Calculated properties

| formula | space group | case | theory | remark | result |
|---|---|---|---|---|---|
| monoclinic InGaZnO4 | P2/m | V(Ga)-Hf(In) complex, Ga and Zn ordered in rows, charge -1, spin 1/2, on the In site with 6 O at a mean 2.19 Å, about C1 symmetry, nucleus: Hf with 7 O at 1.97 to 2.41 Å, part of the defect, 4.5 Å from the atom with the most spin | PBEsol on HSE06 geometries | - | net spin within the atom's Voronoi cell 0.000 electrons |
| vacancy-compensated In-doped Pca2₁ HfO2, In on 6.25% of cation sites and vacancies on 1.56% of O sites | - | (001)-oriented film at +2% biaxial strain, single Hf30In2O63 special quasirandom structure | PBEsol | not checked against measurements | cell length a 5.335 Å; unit-cell parameter b 5.129 Å; c-axis lattice parameter 5.002 Å |
| Si nitride Si-N bond cleavage by OH⁻ (Si(NH2)2(OH)-NH2 cluster, aqueous phase) | - | extra explicit waters: 3, etchant: 1 M, mechanism: associative | DLPNO-CCSD(T)/CBS//B3LYP-D4 plus ωB97M-V/SMD solvation | this method missed its lab check | ΔG(separated reactants → product complex) at 25 °C -43.9 kJ mol⁻¹ |
| zinc blende GaN with Li on 2.08% of the cation sites and Zr on 4.17% of the cation sites | - | stress-free, one quasi-random Ga45Zr2LiN48 cell | r²SCAN+rVV10 | not checked against measurements | cell length a 4.512 Å |
| H-terminated Si(111) (one H per surface Si atom) | - | etch step (*Si)SiF3 + HCl(g) → *SiH + SiClF3(g) (HCl breaking the last Si-Si back bond), 1.15 nm² supercell | r²SCAN+rVV10 | - | ΔZPE‡ (relative to the adsorbed state) -0.05 eV; transition-state ZPVE relative to that of the separated reactants -0.02 eV; ZPE correction to E_ads (before reaction) 0.03 eV; zero-point energy correction to the reaction energy from separated reactants to separated products 0.05 eV |
| pristine ruthenium (0001) substrate | - | reacted HfCp2Me2 (split into C11H13Hf (on Ru) and CH3 (on Ru)), adsorbate coverage of 0.99 per nm² | r²SCAN on r²SCAN+rVV10 geometries | other products may be lower | post-adsorption work function φ 3.05 eV |
| gallium zinc oxide (amorphous, 1 Ga per 5 Zn) | - | H atom (of a hydroxyl; nearest O at 0.973 and 2.40 Å; its O has Zn at 2.02 Å (which has 4 O), Zn at 2.08 Å (4 O), Zn at 2.15 Å (4 O)) at interstitial H (charge -1; as a hydroxyl; nearest metals Zn at 2.4 Å, Zn at 2.4 Å, Zn at 2.4 Å, Ga at 2.9 Å and Zn at 2.9 Å) | LAK on r²SCAN geometries | such values missed their lab check, which had only other elements; a learned potential made the glass; metals trap two of the electrons, and in HSE06 such forms are almost never as stable as charge +1 | NQCC C_Q for ²H 0.279 MHz; quadrupolar asymmetry parameter ηQ 0.00 |
| Zn and Mo co-doped wurtzite GaN (6.25% and 2.08% of cation sites, respectively) | - | zero stress, single Ga44Zn3MoN48 SQS, homogeneous polarization switching via the nonpolar h-BN-like phase | HSE06 on r²SCAN+rVV10 geometries | - | theoretical Eg (at the transition state) 1.97 eV |
| amorphous In-Ga-Zn oxide (In:Ga:Zn = 2:3:1) | - | In atom (neighbours O at 2.11, 2.11, 2.14, 2.17 and 2.19 Å; nearest metal Zn at 2.88 Å; 4.65 Å from the defect) at an O vacancy (charge +1; the missing O was bonded to 2 In and 1 Ga; nearest metals In at 2.3 Å, In at 2.4 Å, Ga at 2.9 Å, In at 3.0 Å and Zn at 3.4 Å) | HSE06 on r²SCAN geometries | a learned potential made the glass; it may ionize in a larger cell; this form is never the stable one in HSE06 | integrated s spin density within the atom's PAW sphere 0.009 electrons; atomic p spin population (PAW sphere) 0.000 electrons; nd↑ − nd↓ in the atom's PAW sphere 0.000 electrons |
| single Pt impurity on a lattice site in the uppermost plane of the stepped (211) surface of Rh | - | - | RPBE on rescaled rev-vdW-DF2 geometries | the same calculation in rev-vdW-DF2 missed its lab check on pure metals | formation energy of substitutional Pt on the Rh site (referenced to the elemental solids) -0.46 eV; solute segregation energy (zero at the corresponding site 4.5 Å deep, negative where this site is more stable) -0.39 eV |
| α-cristobalite SiO2(101) with 4.9 single silanols per nm² | - | band of the O-H stretch of OH bonded to Si (2 modes per cell) at the reacting site before the step O-H* + Si(nPr)Cl3 → O-SiCl3* + C3H8, 1.6 nm² cell | rev-vdW-DF2 | not checked against measurements | surface-normal component of the infrared intensity per cell 6.0 km/mol |
| bare Ge(100) p(2×2) surface with tilted dimers | - | surface Ge atom (bonded to 3 Ge, and to Si of the adsorbate; 0.4 Å below the adsorbate-free surface's top heavy atom) beside reacted SiH2Cl2 (split into ClH2Si (on Ge) and Cl (on Ge)), adsorbate coverage of 0.78 per nm² | r²SCAN+rVV10 | other products may be lower | length of the shortest germanium–germanium bond 2.45 Å; longest Ge–Ge bond 2.50 Å; surface–adsorbate Ge–Si bond length 2.37 Å |
| tetragonal WOF4 | I4 | - | RPBE//rev-vdW-DF2 | not checked against measurements; has imaginary modes | enthalpy of formation (from solid W and O₂ gas and F₂ gas) -2.53 eV per atom |
| zinc-blende AlP | F-43m | F on P's site, charge +2, F relaxed off the site, no free-carrier scattering, 1e20 defects/cm³ | r²SCAN + T-matrix and Boltzmann transport | this method missed its lab check on dopants that give free carriers; the defect's scattering is probably a little low | κL (300 K, boundary MFP 20 nm) 9.55 W/m-K; κL (300 K, boundary MFP 100 nm) 17.0 W/m-K; κL (300 K, boundary MFP 1000 nm) 27.0 W/m-K |
| Mg and Ti co-doped wurtzite GaN (25% and 25% of cation sites, respectively) | - | zero stress, one Ga24Mg12Ti12N48 special quasirandom structure (SQS) | HSE06 | not checked against measurements | static dielectric tensor component ε11 = ε22 at constant strain (3 ∥ c) 10.74; ε∥(0) for E ∥ c at fixed strain 12.51 |
| initially bare Pt(110), after adsorbing 1.1 Cl per nm² | - | 0.87 nm² cell | r²SCAN+rVV10 | its electronic state is in doubt; r2SCAN+rVV10's magnetism here may be an artefact | mean net atomic charge (Bader) of added Cl with 2 Pt neighbors -0.34 e; mean Cl-Pt bond length for added chlorine bonded to 2 Pt 2.374 Å |
| amorphous WO3 with 4.1 OH per nm² (a model of tungsten's native oxide) | - | reaction O-H* + Mo(C6H6)2 → O-Mo(C6H6)(C6H6·H)*, 1.46 nm² cell | optB88-vdW//r²SCAN+rVV10 | r2SCAN+rVV10 missed its lab check on barriers; a lower path may exist; a spin crossing wasn't calculated; an electron probably moves on adsorption; may be too low, as electrons probably enter the slab's coarsely sampled conduction band; one patch of a glass that a learned potential made; the adsorbed molecule is an ion; the path was followed in a higher electronic state | energy barrier with respect to the adsorbed state 1.12 eV |
| AlMe2Cl adsorbed on fluorinated α-Al2O3(0001), with 15.3 bridging F per nm² | - | intact molecule, surface coverage 0.73 nm^-2 | r²SCAN+rVV10 | not checked against measurements; counts from the monomer, though the vapour can be largely dimers | Ead (negative values indicate attraction to the surface) -0.42 eV |
| CO adlayer on the Mo(111) surface | - | 1.2 nm² surface supercell | r²SCAN+rVV10//rev-vdW-DF2 | - | average E_ads at 0.8 adsorbates/nm², negative for exothermic adsorption -2.19 eV; average E_ads at 3.3 adsorbates/nm², negative for exothermic adsorption -2.35 eV; average E_ads at 5.8 adsorbates/nm², negative for exothermic adsorption -2.37 eV; average E_ads at 7.5 adsorbates/nm², negative for exothermic adsorption -2.26 eV; average E_ads at 9.2 adsorbates/nm², negative for exothermic adsorption -2.13 eV; average E_ads at 11.6 adsorbates/nm², negative for exothermic adsorption -1.91 eV |
| Al-doped ferroelectric orthorhombic HfO2 (Pca2_1, 12.5% of cation sites) with charge-compensating vacancies on 3.12% of the O sites and the dopants successively filling adjacent cation planes perpendicular to the a axis | - | unstressed Hf28Al4O62 supercell, single-domain, long axis labelled 1, positive 3 along the polarization relative to the fluorite parent phase | HSE06 | not checked against measurements; the polar phase is strongly distorted | C44 89 GPa; C55 23 GPa; C66 84 GPa |
| near-interfacial V_O defect with one S atom added, a-Al2O3 on a-InGa3Zn2O8 | - | 0.7 Å from interface 1 on the amorphous Al2O3 side | HSE06 | one site in one model; a lower structure may be missing; includes a wider rearrangement of the stack; an unsure charge correction; its depth differs with its charge; not checked against measurements | passivation reaction energy (negative if exothermic) exchanging atoms with orthorhombic S8 (Fermi level at mid-gap of amorphous InGa3Zn2O8) -0.19 eV; energy change on passivating with H2S and liberating H2 (negative if exothermic), EF at mid-gap of amorphous InGa3Zn2O8 0.24 eV |
| Al | Fm-3m | cleavage through a sheet of Zr on Al sites in the (111) plane, 3.63 Zr per nm² or 1 per 4 primitive cells of the plane, neutral cell, cut between atomic planes 2.30 Å apart | r2SCAN | this method missed its lab check | change in relaxed ideal work of fracture per Zr atom (energy at the new surface minus that in the bulk, negative if embrittling) 0.19 eV; relaxed (W_sep − W_sep,pure)/W_sep,pure 5.9 % |
| cubic Al3Sc | Pm-3m | Sc(i), one host Al atom pushed out of its lattice position | PBEsol + defect scattering theory | not checked against measurements; less reliable, as a host atom has left its site | specific residual resistivity (dilute limit) 26.9 μΩ cm per at.% |
| H_i in the Mo(110)-electrode/amorphous SiO2/Mo(110)-electrode stack with 1.8 nm⁻² of excess O | - | 1.0 Å from the outermost electrode layer at interface 1, areal density 8.9×10¹³ cm⁻² | PBEsol | one site in one model | number of electrons the electrode gains from the defect, from Bader analysis -0.39; qB(H), the net Bader charge -0.41 e |